Calculated properties

α-quartz SiO2(10-10) with 7.6 vicinal silanols per nm², etch step (*O)3SiF + Cl2(g) → (*O)2SiClF + *OCl (Cl2 breaking the Si-O back bond), 1.31 nm² cell; r2SCAN+rVV10 (remark: the reference surface relaxed to a lower form); change in surface-normal dipole per cell with products adsorbed vs. the pre-reaction surface (outward positive) 0.01 e Å